crystal  symmetry  system  theory  remark  E$_{ZPL}$ (electron capture, initial charge 0) [eV]  Franck–Condon shift for electron capture at charge 0 [eV]  average phonon energy ⟨ħω⟩ for electron trapping at a defect of charge 0 [meV]  Huang–Rhys factor S (lower bound, electron capture, q = 0)  classical barrier for electron capture by multiphonon emission at a center of charge 0 [eV]  photoluminescence peak energy for radiative recombination of a conduction-band electron with the defect in charge state 0 [eV]
Ga$_{2}$Na$_{8}$O$_{7}$  P2$_{1}$/c, no. 14  vacancy on the Ga sublattice, 4e Wyckoff site, (x, y, z) = (0.19, 0.72, 0.15)  r2SCAN with HSE06 band edges  further charges may be stable  2.01  0.90  67  13.5  0.34  1.11